Computed values

[r2SCANh] ZnInGaSe4 [I-4]: calculated energy gap = 2.3 eV
[r2SCAN meta-GGA] Mn2GeO6 [P42/mnm]: calculated smallest direct band-gap energy E_g,dir = 1.10 eV
[PBEsol, quasi-harmonic to first order] B2 Mg1 O4 [Ama2, #40]: PBEsol coefficient of linear thermal expansion (CLTE) at 300 K, averaged over the three axes = 5.4 10⁻⁶/K, average α_L (PBEsol, 300–1000 K) = 7.8 10⁻⁶/K, Grüneisen γ (PBEsol, 300 K) = 0.98
[r2SCAN meta-GGA] Ac1 O4 V1 [I41/amd, #141]: formation energy per atom = -3.3 eV per atom
[r2SCAN meta-GGA] Lu1 O4 Sb1 [P-1, #2]: net magnetic moment μ = 0.0 μ_B/atom
[r2SCAN meta-GGA] B4 Os4 Pa1 [P42/n, #86]: relative excess of N(E) just below E_F over N(E) just above = -47 %, smaller of the densities of states just below and just above the Fermi level = 0.25 per eV per atom
[r2SCAN meta-GGA] Ni1 Os1 P2 Ti2 [Pmc21, #26]: average volume per atom = 13 Å^3/atom
[r2SCAN meta-GGA] Be1 H3 Li1 [C2221, #20]: D_calc = 0.68 g/cm³, E_compound − E_competing phases = 27 meV/atom, atomization energy per atom = 2.73 eV per atom